Simulation summary

Ti3Ru in Immm, +1% biaxial strain in the (001) plane | PET-MAD-S 1.6 (machine-learned potential) | energy difference ΔE with respect to the unstrained lattice: 2.705 meV/atom | half-trace of the in-plane stress tensor (compression negative): 2.716 GPa
Be2SnSiAs4 in I-4, +1.6% biaxial strain in the (110) plane, other dimensions held | vdW-DF-cx | energy difference ΔE with respect to the unstrained lattice: 5.610 meV/atom | half-trace of the in-plane stress tensor (compression negative): 2.671 GPa
SnLa2SrO6 in R-3, no. 148, -4.5% [11-20] uniaxial strain | r2SCAN meta-GGA | energy difference ΔE with respect to the unstrained lattice: 14.29 meV/atom | σ_uniaxial (tensile > 0): -6.153 GPa
RbF2 in I4/mmm, no. 139, +1% [100] uniaxial strain | SevenNet-l3i5 (machine-learned potential) | energy difference ΔE with respect to the unstrained lattice: 0.198 meV/atom | σ_uniaxial (tensile > 0): 0.316 GPa
AgCa2O6I in R3, no. 146, uniaxial ε_[1-100] = +4.5%, ε⊥ = 0 | DFT (PBEsol) | energy difference ΔE with respect to the unstrained lattice: 13.81 meV/atom | σ_uniaxial (tensile > 0): 6.670 GPa
Pd2In3 in P-3m1, -0.8% biaxial strain in the (0001) plane | PET-OMat-S (machine-learned potential) | energy difference ΔE with respect to the unstrained lattice: 1.118 meV/atom | half-trace of the in-plane stress tensor (compression negative): -1.089 GPa
coesite (SiO2), ε_biax = +1% in the (010) plane, all other strains zero | r2SCAN meta-GGA | energy difference ΔE with respect to the unstrained lattice: 1.964 meV/atom | half-trace of the in-plane stress tensor (compression negative): 2.740 GPa
CaSrGe2Se4 in P2/m, no. 10, +2.4% isotropic strain within the (001) plane | r²SCAN+rVV10 | energy difference ΔE with respect to the unstrained lattice: 7.630 meV/atom | half-trace of the in-plane stress tensor (compression negative): 1.957 GPa
B8 AlAs, -1.2% isotropic strain within the (0001) plane | GFN1-xTB (tight binding) (remark: doubtful: it relaxed to a cell whose proportions differ from the given one's by over 8%) | energy difference ΔE with respect to the unstrained lattice: 2.521 meV/atom | half-trace of the in-plane stress tensor (compression negative): -1.833 GPa
Pb2ZnMgBr8 in C2/m, no. 12, -1.5% [010] uniaxial strain | r²SCAN+D3(BJ) | energy difference ΔE with respect to the unstrained lattice: 0.827 meV/atom | σ_uniaxial (tensile > 0): -0.587 GPa
wurtzite Si0.5Ge0.5, shear strain of +3.6% between the [11-20] and [0001] directions | DFT (PBEsol) | energy difference ΔE with respect to the unstrained lattice: 3.840 meV/atom | shear stress τ: 1.608 GPa
Pd2Ba2SiGe5 in Amm2, no. 38, shear strain of +1.2% between the [010] and [100] directions | SevenNet-0 (machine-learned potential) | energy difference ΔE with respect to the unstrained lattice: 0.124 meV/atom | shear stress τ: 0.147 GPa
Ga2Te5 in I4/m, no. 87, +2.25% [100] uniaxial strain | r2SCAN meta-GGA | energy difference ΔE with respect to the unstrained lattice: 1.840 meV/atom | σ_uniaxial (tensile > 0): 0.788 GPa
Al2GaP2As in I-4m2, no. 119, +4.5% isotropic strain within the (001) plane | r2SCAN meta-GGA | energy difference ΔE with respect to the unstrained lattice: 33.18 meV/atom | half-trace of the in-plane stress tensor (compression negative): 5.349 GPa
AlInSc2N4 in Cmmm, no. 65, -2% isotropic strain within the (100) plane | DFT-LDA | energy difference ΔE with respect to the unstrained lattice: 13.50 meV/atom | half-trace of the in-plane stress tensor (compression negative): -10.44 GPa
Ba2Sb in I4/mmm, no. 139, uniaxial ε_[110] = -1.5%, ε⊥ = 0 | r2SCAN meta-GGA | energy difference ΔE with respect to the unstrained lattice: 1.408 meV/atom | σ_uniaxial (tensile > 0): -0.710 GPa